Computed values

formula & space group & theory & formation energy [eV per atom] \\
\hline
Ag2SbGaO4 & P-3m1 & MS-B86bl & -0.72 \\
LiPdH & P4/mmm & BEEF-vdW & -0.33 \\
MgHgS2 & Pmc21 & MACE-MPA-0 (machine-learned potential) & -0.77 \\
CaYCuZn & F-43m & PBEsol & -0.18 \\
TaNbCo2SiGe & I-4 & PBEsol & -0.63 \\
beryllium peroxide & Pa-3 & LDA & -1.79 \\
Ba3Ga3Ge2SbO14 & P321 & HSE06 & -2.23 \\
MnW2Co3Pt3Ni3 & P-1 & MACE-MPA-0 (machine-learned potential) & -0.13 \\
BaPb2F6 & Immm & optB88-vdW & -3.14 \\
CsCaBr2Cl & Cmmm & MACE-MPA-0+D3(BJ) (machine-learned potential) & -2.37 \\
Fe2Co2Ni3Pt & Fmmm & PET-OMat-S (machine-learned potential) & -0.10 \\
TiPtSSe3 & Pm & BEEF-vdW & -0.72 \\